Simulation summary

compound, space group, case, theory, result
Sc2Ge2Te5, P-3m1, +2.4% biaxial strain in the (0001) plane, HSE, theoretical lowest direct band-gap energy E_dir 1.020 eV
trigonal Zn2SnS3, "P-3m1, #164", -, GGA-PBEsol, mean atomic volume 18.2 A^3/atom